Simulation summary

Within HISS, a sheet of CoTeI is found to have an electron affinity of 3.74 eV.
The (100) surface plane of strontium copper nickel fluoride SrCuNiF6 [C2] (slab thickness = 10.8 Å) was studied in DFT-r2SCAN, where its electron affinity equals 5.45 eV.